compound  space group  case  method  result
ZrWN  P3m1  -  PBE  near-Fermi-level density of states (DOS, window half-width ≈ 0.2 eV) 0.336 states/eV per atom; average Fermi velocity 6.033 10⁵ m/s; Drude ħω_p (rms average over x, y and z) 4.906 eV; ω_p (basal plane) 4.714 eV; Drude plasma frequency for light polarized along c 5.270 eV; ρ × λ (directional average) 13.40 10⁻¹⁶ Ω m²
AlB2-type ScB2  -  pressure: 10 GPa  r2SCAN  near-Fermi-level density of states (DOS, window half-width ≈ 0.2 eV) 0.272 states/eV per atom; average Fermi velocity 6.453 10⁵ m/s